[GGA-PBEsol] Mg4SnSiO8 (space group F-43m): ΔHf = -2.6 eV atom⁻¹
[GGA-PBEsol] Ge7 Pb1 (space group P3m1): mean density of states in a window of roughly ±0.4 eV centred on EF = 0.153 states/eV per atom